First-principles data

YbVO4 (space group I41/amd), (110) surface, ending in 2 O over YbV
functional: r2SCAN
O surface-atom displacement along the outward normal, referenced to the slab center: 0.05 Å

Ba2LaAlTe5 (space group Cmc21), (010) surface, ending in LaTe over Te
functional: r2SCAN+rVV10
La surface-atom displacement along the outward normal, referenced to the slab center: -0.24 Å
Te surface-atom displacement along the outward normal, referenced to the slab center: 0.04 Å

MnNiP2O7 (space group C2, no. 5), (20-1) face, terminated by O over O, half a layer of NiMnP2O2 and O
functional: r2SCAN+U
O surface-atom displacement along the outward normal, referenced to the slab center: -0.15 Å

Mn3As2 (space group C2/m), (101) surface, ending in half a plane of Mn over half a plane of Mn, As, As, 2 Mn, half a plane of Mn, half a plane of Mn and As
functional: r2SCAN
Mn surface-atom displacement along the outward normal, referenced to the slab center: -0.26 Å

Zr6CO (space group P-31c), (0001) surface, ending in half a plane of O over 3 Zr
functional: r2SCAN
O surface-atom displacement along the outward normal, referenced to the slab center: -0.37 Å

Ba2SiS4 (space group Pnma, no. 62), (010) face, terminated by half a layer of S over Ba2SiS2
functional: r2SCAN+rVV10
S surface-atom displacement along the outward normal, referenced to the slab center: -0.08 Å

PdSbSe (space group P2_13, no. 198), (110) face, terminated by Se over Pd2SbSe
functional: r2SCAN
Se surface-atom displacement along the outward normal, referenced to the slab center: -0.04 Å

Ru2TiSc (space group Fm-3m, no. 225), (100) face, terminated by half a layer of Ru over ScTi
functional: r2SCAN
Ru surface-atom displacement along the outward normal, referenced to the slab center: -0.27 Å